Compound  Case  Method  Remark  Result
8-formula-unit perovskite SrTiO<sub>3</sub> cell containing 1 In and 1 Ta in place of Ti atoms  most favorable arrangement found, cell and ions relaxed, space group P1, pseudo-cubic axes with a ≤ b ≤ c, monodomain fixed-strain response at 0 K  PBEsol  the same calculation in r2SCAN+rVV10 missed its lab check; a very soft mode makes the permittivity uncertain along one axis; functionals give different space groups; the cell is polar, so this may be a frozen ferroelectric's response; omits the quantum motion that keeps real SrTiO3 non-polar  mean static permittivity 156; static permittivity along a 224; static permittivity along b 187; static permittivity along c 56.0
V_O plus 2 N replacing 2 neighboring O, near the a-SiO<sub>2</sub>/a-InGaZnO<sub>4</sub> heterointerface  0.8 Å into the a-InGaZnO<sub>4</sub> from interface 1  r2SCAN  one site in one model; a metastable level in HSE06; includes a wider rearrangement of the stack; an unsure charge correction; the same calculation in HSE06 missed its lab check  transition level above valence band of amorphous InGaZnO4 (+3/+2) 1.19 eV; transition level above valence band of amorphous InGaZnO4 (+2/+1) 0.00 eV